Computed values

Task: estimate the PBE+U result for Ga10PdGd2 [I4/mmm, #139].
Answer: formation energy -0.41 eV per atom